C3GeNbSi2Sn (space group Cm), on the lattice of GePbSi2C3Sn; PBEsol+DMFT; largest lasting moment of a d shell in the paramagnet: 0.402 μB; largest instantaneous moment of a d shell: 1.691 μB; mass enhancement of the quasiparticles: 1.280